Calculated properties

| Compound | System | Theory | Remark | Result |
|---|---|---|---|---|
| diamond(111), with one H on each top C atom | etch step (*C)3CH + HF(g) → (*C)2CHF + *CH (HF breaking the C-C back bond), 0.88 nm² cell | r2SCAN+rVV10 | charges from the smooth valence density | total Bader charge Q of the gas-derived atoms in the TS structure -0.68 e; total QTAIM charge of the gas-derived atoms with the reaction products adsorbed -0.70 e |
| β-Si₃N₄(0001) at surface densities of 6.0 F nm⁻² and 6.0 NH nm⁻² | etch step (*N)2(*NH)SiF + COF2(g) → (*N)2SiF2 + *NH(COF) (COF2 breaking the Si-N back bond (to *NH)), 1.50 nm² cell | r2SCAN+rVV10 | charges from the smooth valence density | total Bader charge Q of the gas-derived atoms in the TS structure -0.42 e; total QTAIM charge of the gas-derived atoms with the reaction products adsorbed -0.50 e |
| (101) α-cristobalite SiO₂ bearing 4.9 NH₂ groups per nm² | etch step (*O)3Si(OH) + H2O(g) → (*O)2Si(OH)2 + *OH (H2O breaking the Si-O back bond, with a neighbouring group of the surface as the proton's relay), 1.63 nm² cell | r2SCAN+rVV10 | the surface is metastable, as it has a lower form; charges from the smooth valence density | total QTAIM charge of the gas-derived atoms with the reaction products adsorbed -0.38 e |
| bare surface of noncrystalline Al₂O₃ | etch step PF3(g) → F (on 1 Al) + PF2 (on 1 O) (PF3 breaking its P-F bond), 1.11 nm² cell | r2SCAN+rVV10 | one patch of a glass that a learned potential made; charges from the smooth valence density | total Bader charge Q of the gas-derived atoms in the TS structure -0.14 e; total QTAIM charge of the gas-derived atoms with the reaction products adsorbed -0.12 e |
| bare wurtzite ZnO(10-10) | reaction H2O → OH* + H* (dissociative adsorption), 1.34 nm² cell | r2SCAN+rVV10 | charges from the smooth valence density | Bader net charge of the atoms supplied by the gas, at the transition state 0.00 e; combined Bader charge of the gas-phase-derived atoms in the adsorbed product state 0.02 e |
| bare InP(110) slab | etch step *PH + HF(g) → F (on 1 In) + *PH-H (HF splitting its H-F bond; once the site has reacted with 1 HF), 1.47 nm² cell | r2SCAN+rVV10 | charges from the smooth valence density | total QTAIM charge of the gas-derived atoms with the reaction products adsorbed -1.05 e |
| clean anatase TiO₂(101) | reaction AlMe2(OiPr) → AlMe(OiPr)* + Me* (dissociative adsorption), 1.16 nm² cell | r2SCAN+rVV10 | charges from the smooth valence density | Bader net charge of the atoms supplied by the gas, at the transition state 0.44 e; combined Bader charge of the gas-phase-derived atoms in the adsorbed product state 0.56 e |
| clean β-Ga₂O₃(010) surface | etch step CHF3(g) → CF2 (near the surface, with no covalent bond to it) + F (on 2 Ga) + H (on 1 O) (CHF3 breaking its C-F bond), 1.37 nm² cell | r2SCAN+rVV10 | other bonds change too; the surface is metastable, as it has a lower form; charges from the smooth valence density | total Bader charge Q of the gas-derived atoms in the TS structure -0.05 e |